Computed values

Compound & Symmetry & System & Functional & Remark & Result \\
\hline
cubic CdSe & F$\bar{4}$3m & selenium-on-cadmium antisite defect & DD-RSH-CAM & - & trap level E$_t$ − E$_v$ (+1/+2) 0.44 eV; trap depth E$_c$ − E$_t$ (+1/+2) 1.58 eV; trap level E$_t$ − E$_v$ (0/+1) 0.83 eV; trap depth E$_c$ − E$_t$ (0/+1) 1.19 eV; trap level E$_t$ − E$_v$ (−1/0) 1.89 eV; trap depth E$_c$ − E$_t$ (−1/0) 0.12 eV \\
zinc-blende AsGa & F$\bar{4}$3m & boron atom occupying a gallium lattice site complexed with an arsenic vacancy & r2SCAN meta-GGA & the host may rearrange around B_Ga–v_As(-1); B_Ga–v_As can rearrange into a lower defect; v_As can rearrange into a lower defect & binding energy of the complex (positive = bound) for (B$_{\mathrm{Ga}}$-V$_{\mathrm{As}}$)[−1] from B$_{\mathrm{Ga}}$[0] + V$_{\mathrm{As}}$[−1] -0.15 eV \\